Calculated properties

r2SCAN+rVV10 gives F substituting for O (next to 4 Mg and 2 Ni) in MgNiO2 (space group Pmmm) (1 in 24) (remark: doubtful) a total spin moment per cell of 0.001 Bohr magnetons and a highest spin moment of any atom of 1.557 Bohr magnetons.
DFT (PBEsol) predicts that Cu7Co (space group P21/m) has a polycrystalline longitudinal elastic wave velocity vl of 5.245 km s⁻¹, a S-wave velocity of the polycrystalline material of 2.563 km s⁻¹ and a θD from elastic constants of 383.1 K.
DFT (PBEsol) predicts that a (11-20)-oriented surface of Hf2N2Se (space group P63/mmc) (slab thickness = 5.4 Å) has an ionization potential of 6.11 eV.
r2SCAN meta-GGA gives a (10-10)-oriented surface of AlZnNi4Zr2 (space group P-3m1) (slab thickness = 14.1 Å) a mean nearest-neighbour distance of 2.456 Å, a vertical distance between the film's topmost and bottommost nuclei of 12.66 Å and a minimum distance between any two atoms of 2.368 Å.
HISS predicts that Cr2CoSe4 (space group C2/m) has a highest spin moment of any atom of 3.203 Bohr magnetons.
r2SCAN meta-GGA predicts that neutral V_Pd in Ag7Pd2Ba3 (space group C2/m) (36-atom supercell) has a density of states N(E) averaged over approximately EF ± 0.4 eV of 0.443 states/eV per atom.
PET-OMat-S (machine-learned potential) predicts that Hf_Yb (9-fold site) in Ag3Yb5 (space group Fmmm) (site fraction 1/20) (remark: doubtful: it relaxed to a cell whose proportions differ from the given one's by over 8%) has a ΔE_sub of 0.88 eV.
HSE06 hybrid DFT gives Hf_Mo (site 3 of 4) in Pt3Mo7W2 (space group Pm) (site fraction 1/14) a ΔE_sub of -0.55 eV.
r2SCAN+D3(BJ)-ATM gives a neutral Ag interstitial in Mg5LaAg4 (space group P4/mmm) (40-atom cell) a density of states N(E) averaged over approximately EF ± 0.4 eV of 0.371 states/eV per atom.
r2SCAN meta-GGA predicts that neutral Pt_Sn in SnPtTa6 (space group Pm-3) (32-atom supercell) has a density of states N(E) averaged over approximately EF ± 0.4 eV of 0.937 states/eV per atom.
HSE06 hybrid DFT predicts that the (11-20) surface of BaLa3 (space group R-3m) (11.2 Å film) has an E_vac − EF of 2.56 eV.
DFT (PBEsol) gives Sc6O4N (space group C2) a theoretical bandgap energy of 0.00 eV.
optB86b-vdW gives a (110)-oriented surface of AlFeCr2 (space group F-43m) (slab thickness = 6.0 Å) (remark: doubtful) a density of states N(E) averaged over approximately EF ± 0.2 eV of 0.983 states/eV per atom, a spin polarization near EF of -11.53 % and a highest spin moment of any atom of 2.578 Bohr magnetons.
r2SCAN+rVV10 predicts that a (010)-oriented surface of Pb4O2SBr2 (space group C2/m) (slab thickness = 4.1 Å) has an ionization potential of 5.32 eV.
DD-RSH-CAM predicts that neutral Al_B in AlB4N5 (space group I-4) (30-atom supercell) has a theoretical widest band gap in the vicinity of the Fermi level of 5.938 eV and a theoretical energy separation between the highest filled and lowest empty states of 5.938 eV.
HSE06 hybrid DFT gives neutral V_Si (site 5 of 8) in SnGe5Si8 (space group Cm) (28-atom supercell, referenced to the pure elements) (remark: doubtful: it includes the strain energy of another functional's geometry) a defect formation enthalpy ΔHf of 2.18 eV.
PBE0 predicts that GaInBAs3 (space group P1) has a theoretical widest band gap in the vicinity of the Fermi level of 1.272 eV and a theoretical energy separation between the highest filled and lowest empty states of 1.272 eV.
HSE06 hybrid DFT predicts that a (11-20)-oriented surface of ScKS2 (space group R-3m) (slab thickness = 5.7 Å) has an E_vac − E_CBM of 2.31 eV.
DFT (PBEsol) gives a (11-20)-oriented slab of CTa2 (~8 Å thick, outermost Ta replaced by Cr) a magnetic moment of 0.40 μB per atom.
PET-OMat-S (machine-learned potential) gives Ni4Pd (space group I4/mmm) a shear modulus (VRH average) of 79.72 GPa, a Young's modulus (Voigt–Reuss–Hill average) of 210.2 GPa, a c11 of 311.7 GPa, a c12 of 108.2 GPa, a c13 of 165.4 GPa and a c33 of 238.5 GPa.
optB88-vdW gives Fe_Si in wurtzite-stannite CdCu2SiS4 (site fraction 1/4) a total spin moment per cell of 4 Bohr magnetons and a highest spin moment of any atom of 3.182 Bohr magnetons.
MS0 predicts that SnNaF2Br (space group P21/m) has a theoretical bandgap energy of 3.45 eV.
HSE06 hybrid DFT gives a neutral V-on-P antisite in a sheet of VPO5 (28-atom cell, from the pure elements) (remark: doubtful) a defect formation enthalpy ΔHf of 0.12 eV.
DD-PBE0 predicts that neutral V_Na in Na2KCsTe2 (space group P4mm) (24-atom supercell) has a theoretical energy separation between the highest filled and lowest empty states of 0.000 eV and a highest spin moment of any atom of 0.214 Bohr magnetons.